Compound & System & Method & Remark & H–Mo–H angle [deg] \\
\hline
gaseous Mo(EtCp)2H2⁻ & doublet, anion of: bis(ethylcyclopentadienyl)dihydridomolybdenum & ωB97X-D3(BJ) & the ion is at best metastable & 73 \\